| formula | space group | functional | result | experiment |
|---|---|---|---|---|
| M'-type YTaO4 | - | the study of doping limits (r2SCAN, against HSE06's band edges) | E_C − E_F at the n-type doping limit 0.35 eV; p-type doping limit relative to the valence band maximum 1.18 eV | - |
| chalcopyrite CdGeAs2 | I-42d | DFT-HSE06 | calculated minimum direct band gap 0.52 eV; calculated E_gap with SO coupling 0.46 eV | band gap 0.54 eV (298 K), band gap 0.53 eV |